Calculated properties

Formula, Space group, System, Theory, Remark, Result, expt.
rhombohedral calcium nitride chloride, R3̄m, -, LDA (VWN), -, me* 0.57 m_0, -
trigonal CrTa₂Ba₃O₉, P3̄m1, +2% uniaxial deformation along [0001], DFT (PBEsol), -, "near-Fermi-level density of states (DOS, window half-width ≈ 0.4 eV) 0.137 states/eV per atom; spin polarization P close to the Fermi level -75.91 %; maximum spin magnetic moment on a single atom 2.060 μB; strain energy 3.951 meV atom⁻¹; longitudinal stress in uniaxial tension (+) or compression (−) 4.856 GPa", -
tetragonal cadmium tin phosphide, P4̄m2, -, mTASK, -, onset energy of strong light absorption (abs. coeff. 10/μm) 2.084 eV; reflectance at 589 nm 28.30 %; real refractive index (589 nm) 3.191; k (589 nm) 0.489; real refractive index (193 nm) 2.081; k (193 nm) 2.193, "CdSnP2 (chalcopyrite, I-42d): refractive index 3.1 (at 1600 nm)"
monoclinic SnGeSSe, Pm, applied [100]–[001] shear of +0.75%, HLE16, -, me* 0.36 m_0, -
trigonal RhNiCsCl₆, P3̄1m, applied [112̄0]–[11̄00] shear of +1.5%, PBEsol+DMFT, -, calculated bandgap energy 1.06 eV, -
cubic PdMo, Pm3̄m, -, HSE06 hybrid DFT, -, "near-Fermi-level density of states (DOS, window half-width ≈ 0.2 eV) 0.857 states/eV per atom; ⟨vF⟩ 5.265 10⁵ m/s", -
tetragonal MnLaC₂, P4₁, -, r2SCAN meta-GGA, -, "near-Fermi-level density of states (DOS, window half-width ≈ 0.4 eV) 0.264 states/eV per atom; spin polarization P close to the Fermi level -10.21 %; maximum spin magnetic moment on a single atom 2.912 μB", -
NbW2Se4Te2, P3m1, -, PBEsol+DMFT, -, largest local d moment surviving at long times in the paramagnet 0.279 μB; largest equal-time local magnetic moment of any d shell 1.754 μB; quasiparticle mass enhancement 1.119, -
Fe3Co4, R3, -, r2SCAN meta-GGA, -, magnetization M 2.21 μB per atom, -
Sn3PtS8, P-3m1, -, r2SCAN+D3(BJ), -, me* 0.54 m_0, -
orthorhombic CuRhHf₄, Cmmm, -, r2SCAN-L, -, enthalpy of formation -0.38 eV/atom, -
orthorhombic NbHf₃O₈, Cmmm, -, rev-vdW-DF2, "doubtful: a missing or small moment may come from starting with too little spin, or none", "near-Fermi-level density of states (DOS, window half-width ≈ 0.4 eV) 0.407 states/eV per atom", -
trigonal Cu₇Pt₂, P3̄1m, -, mBEEF, -, "near-Fermi-level density of states (DOS, window half-width ≈ 0.2 eV) 0.410 states/eV per atom", -
Sr3Al3Si2SbO14, P321, -, HSE06 hybrid DFT, -, calculated bandgap energy 6.00 eV, -
trigonal GaIn₂Se₂S, P3m1, -, HSE06+D3, -, calculated bandgap energy 1.47 eV, -
orthorhombic Al₂Ni₂RhCu, Amm2, -, MACE-MPA-0 (machine-learned potential), -, arithmetic mean of the Voigt and Reuss shear moduli 62.49 GPa; Young's modulus E in the Hill approximation 165.4 GPa; VRH Poisson's ratio 0.323; vL (polycrystal) 5.673 km/s; shear sound speed (polycrystalline) 2.899 km/s; Debye temperature from elastic constants 415.9 K, -
orthorhombic PbMgNaCs, Ama2, -, r2SCAN meta-GGA, -, cell volume per atom 41.8 A^3/atom, -
monoclinic Rh₂CoSe₄, C2/m, applied [001]–[010] shear of +5.4%, r2SCAN meta-GGA, -, magnetization M 0.26 μB per atom, -
orthorhombic W₃TaSe₈, Imm2, +0.5% uniaxial deformation along [100], DFT-LDA, -, "near-Fermi-level density of states (DOS, window half-width ≈ 0.4 eV) 0.282 states/eV per atom", -
epsilon1-copper germanide, Pmmn, -, AM05, -, cell volume per atom 12.1 A^3/atom, -
tetragonal ordered In₀.₇₅Ga₀.₂₅As, I4/mmm, "biaxial ε∥ = -1.6%, (001) plane", PET-OMat-S (machine-learned potential), -, strain energy 4.837 meV atom⁻¹; mean in-plane stress (negative in compression) -2.236 GPa, -
HfSn2S4Se2, Cm, -, PET-MAD-S 1.6+D3(BJ) (machine-learned potential), -, cell volume per atom 24.0 A^3/atom, -
BaSn2O3, C2/c, at 2 GPa, r2SCAN meta-GGA, -, cell volume per atom 20.0 A^3/atom, -
D019 GaFe₃, -, "biaxial ε∥ = -1%, (0001) plane", CHGNet 0.3.0 (machine-learned potential), -, strain energy 1.417 meV atom⁻¹; mean in-plane stress (negative in compression) -1.923 GPa, -